{"formula": "trigonal Gd2Rh12As7", "sg": "P-3, no. 147", "xc": "PBE+U", "formation energy [eV atom⁻¹]": -0.68}
{"formula": "MgSnN2", "sg": "R3m", "xc": "DFT (PBE)", "formation energy [eV atom⁻¹]": -0.22}
{"formula": "orthorhombic ordered Zr0.25Ti0.75S2", "sg": "C222, no. 21", "case": "-0.5% (001) biaxial strain", "xc": "DFT (r2SCAN)", "N(E) within ~0.4 eV of E_F [states/eV per atom]": 0.132, "total energy per atom referenced to zero strain [meV per atom]": 0.398, "avg. in-plane stress (+ = tension) [GPa]": -0.424}
{"formula": "As2S3", "case": "two-dimensional structure, in-plane uniaxial ε = -1%, ⊥ shortest lattice translation", "xc": "PET-MAD-S 1.6 (machine-learned potential)", "remark": "doubtful: it relaxed to a cell whose proportions differ from the given one's by over 8%; without LO-TO splitting", "highest-frequency Γ mode without LO–TO splitting [cm-1]": 391}
{"formula": "L12 Pt3In", "sg": "Pm-3m, no. 221", "xc": "DFT (PBEsol)", "formation energy [eV atom⁻¹]": -0.37}
{"formula": "tetragonal ordered Sc0.5In0.5N", "sg": "P4/mmm, no. 123", "case": "under uniaxial strain of +1.2% in the [110] direction", "xc": "PET-OMat-S (machine-learned potential)", "wavenumber of the lowest-lying optical phonon at the Brillouin zone centre (negative if imaginary) [cm-1]": 127.8}
{"formula": "Zr3Sn3N8", "sg": "Imm2", "xc": "DFT (PBE)", "theoretical band gap E_g [eV]": 0.90}
{"formula": "beta-HfNCl", "case": "biaxially strained by +1.5% in the (0001) plane, cell otherwise fixed", "xc": "optB88-vdW", "theoretical band gap E_g [eV]": 2.23, "experiment": "unstrained HfNCl (β, R-3m): band gap = 3.5 eV (indirect, approximate)"}